Computed values

Crystal, Space group, Theory, Bulk modulus K [GPa]
tetragonal SnY2La, "P4mm, No. 99", PBEsol, 51